Formula, System, Functional, Remark, Ground-state C partial charge from intrinsic atomic orbitals [e]
SiO2/4H-SiC structure with polar interfaces, C atom (bonded to 1 H at 1.08 Å and 3 Si at 1.86 to 1.88 Å; bonded to the added H; 3.9 Å into the 4H-SiC from the interface at the Si face (0001) of 4H-SiC) (the higher in binding energy of 2 such) at a Si vacancy with added 4 H (charge 0; 3.2 Å into the 4H-SiC from the interface at the Si face (0001) of 4H-SiC) in a stack, HSE, one small model of the interface, -0.98